DFT results

SnGeBi2Se5(010) slab (No. 8), 8.7 Å thin film
functional: PET-OMAD-S (machine-learned potential)
surface energy: 0.26 J/m^2

MgO (P63mc)
functional: DFT-r2SCAN
ΔE_f: -2.84 eV per atom
observed: MgO (periclase, Fm-3m): formation enthalpy -143.84 kcal/mol, or -3.1188 eV/atom

ZnInNO(100) slab (No. 29), 5.9 Å thin film
functional: SOGGA
ionization potential (IP): 5.00 eV

ordered Mg0.5Cd0.5I2 (No. 10), two-dimensional structure, 2-layer slab
functional: r2SCAN+D3(BJ)
cleavage energy E_cl: 0.19 J/m^2

Ni2Mo3O8 (No. 186), Fe replacing Ni (4-fold site), substituted fraction x = 1/4
functional: OFR2
remark: doubtful: a label or description may not fit the structure that was computed
ΔE_sub: -0.88 eV

TiBi2 (I4/mcm), (101) surface, 4.5 Å film
functional: MACE-MPA-0 (machine-learned potential)
surface energy: 0.60 J/m^2

ZnCr2SnO6 (No. 146)
functional: DFT-PBEsol
largest on-site spin moment: 2.528 μB

Ba5GaSi2 (No. 69)
functional: DFT-HSE06
density of states N(E) averaged over approximately E_F ± 0.4 eV: 0.705 states/eV per atom

Ta2W2S7Te (No. 156)
functional: r2SCAN+D3(BJ)
cell parameter a: 3.287 Å
unit cell dimension c: 25.06 Å

Zn8S3Se2Te3 (Pm), neutral Te vacancy (site 3 of 3), 32-atom cell, from the pure elements
functional: SevenNet-0 (machine-learned potential)
defect formation enthalpy ΔH_f: 2.32 eV

Cs2ReFBr5(100) slab (No. 107), 7.5 Å thin film
functional: DFT-PBEsol
remark: not the ground state
EA: 4.42 eV

Cd3Zn2S2Te3 (No. 8), neutral S-on-Te antisite (next to 4 Cd), 30-atom supercell, referenced to the pure elements
functional: PET-OMat-S (machine-learned potential)
defect formation enthalpy ΔH_f: -0.77 eV

V5GaAl2, thin (100)-oriented layer, thickness ≈ 9 Å, indexed as {110} in the underlying tetragonal cell
functional: DFT-PBEsol
density of states N(E) averaged over approximately E_F ± 0.2 eV: 0.886 states/eV per atom

Zn4Se2TeS (No. 6)
functional: DFT-PBEsol
Zn2SeTe–Zn2SeS mixing energy (R3m endmembers as reference): 16.64 meV/atom

Zr2AlC (No. 166)
functional: DFT-r2SCAN
volume: 17.3 Å³/atom

ZrMo2N3 (P63/mcm)
functional: DFT-HSE06
density of states N(E) averaged over approximately E_F ± 0.4 eV: 0.382 states/eV per atom

C15 TiCo2 (No. 227), As replacing Ti, substituted fraction x = 1/8
functional: MS-PBEl
density of states N(E) averaged over approximately E_F ± 0.4 eV: 0.908 states/eV per atom
spin polarization P close to the Fermi level: -22.62 %
total magnetization of the cell: 15.08 μB
largest on-site spin moment: 1.265 μB

Cs2ThI4Br2 (No. 139)
functional: PET-OMat-S (machine-learned potential)
volume: 49.7 Å³/atom

Nb3Mo9S6As2Se16 (No. 8), widely separated impurity pair
functional: DFT-r2SCAN
density of states N(E) averaged over approximately E_F ± 0.4 eV: 0.425 states/eV per atom

Ca2Cu3Ga(10-10) slab (No. 194), 9.2 Å thin film
functional: DFT-PBEsol
density of states N(E) averaged over approximately E_F ± 0.2 eV: 0.502 states/eV per atom

beta-cuprous iodide (No. 164), two-dimensional structure, 3-layer slab
functional: r2SCAN+D3(BJ)
EA: 2.60 eV
observed: CuI (F-43m): electron affinity 3 eV

Ba8Mg(110) slab (No. 139), 10.1 Å thin film
functional: BEEF-vdW
work function: 2.64 eV

akimotoite (MgSiO3) (R-3), Ag substituting for Si, 1 in 8
functional: DFT-PBEsol
total magnetization of the cell: 1 μB
largest on-site spin moment: 0.347 μB

KBa4Bi3O (No. 140), neutral O-site vacancy, 36-atom supercell
functional: DFT-r2SCAN
avg. 1NN radial relaxation around the defect (+ outward, − inward): 0.307 Å
displacement d_max of the most displaced host atom: 0.325 Å